First-principles data

clean Ru(0001), reaction HfCp2Me2 → Hf(C5H5)Me2* + C5H5* (HfCp2Me2 = bis(cyclopentadienyl)dimethylhafnium) at a full inhibitor layer of bis(dimethylamino)dimethylsilane (bound by SiMe2(NMe2)2 → SiC6H17N2* + ½ H2; 1.9 per nm²), less one molecule per cell,, A = 1.57 nm² per cell | rev-vdW-DF2//r2SCAN+rVV10 (remark: not checked against measurements; a product has no bond to the surface, and might desorb) | final-state energy with products adsorbed, relative to reactants at infinite separation -0.18 eV